{"compound": "TaNbW2Mo2", "space_group": "Amm2", "method": "SevenNet-l3i5 (machine-learned potential)", "shear modulus (VRH average) [GPa]": 57.18, "isotropic Young's modulus in the Voigt–Reuss–Hill (VRH) scheme [GPa]": 159.6}
{"compound": "(110) HfSnS4 surface", "space_group": "Imma", "system": "5.1 Å film", "method": "PBE", "computed min. direct gap [eV]": 1.176}
{"compound": "W2Mo3S3Se7", "space_group": "Cm", "system": "Cl_S defect (site 3 of 3), 1 in 6", "method": "r2SCAN+D3(BJ)-ATM", "remark": "doubtful: the moment doesn't fit the electron count, so bands are partly filled on this k-mesh", "net magnetic moment of the simulation cell (spin only) [μ_B]": 0.799, "maximum local spin moment [μ_B]": 0.457}
{"compound": "NiSi (nickel monosilicide)", "space_group": "Pmmn", "system": "(100) surface, 13.3 Å film", "experimental value": "NiSi (Pnma): work function 4.7 eV", "method": "optB88-vdW", "WF [eV]": 4.8}
{"compound": "ordered W0.25Mo0.75S2", "space_group": "Pmm2", "system": "neutral S_i defect, 24-atom cell", "method": "PBE0@PBE", "remark": "doubtful: the cells may differ in a second way, such as a distortion that only some of them made, so their differences needn't come from the stated change", "computed widest band gap in the vicinity of the Fermi level [eV]": 1.641, "computed energy gap between occupied and unoccupied states [eV]": 1.641}
{"compound": "Al2AsSb", "space_group": "R3m", "method": "PET-MAD-S 1.6+D3(BJ) (machine-learned potential)", "elastic tensor component C44 [GPa]": 29.29, "isotropic Poisson ratio (VRH)": 0.271, "estimated Vickers hardness (empirical correlation) [GPa]": 4.833, "speed of sound (longitudinal, polycrystalline) [km/s]": 5.025, "transverse elastic wave velocity in the polycrystal [km/s]": 2.815, "elastic Debye temperature θD [K]": 315.8}
{"compound": "MoSSe", "space_group": "P-3m1", "system": "sheet, 3 layers", "method": "PBEsol", "remark": "doubtful", "electron affinity χ [eV]": 4.7}
{"compound": "PdNb2S6", "space_group": "C2/m", "system": "sheet, 2 layers", "method": "PBE+D3(BJ)", "N(E) within ~0.2 eV of EF [states/eV per atom]": 0.160}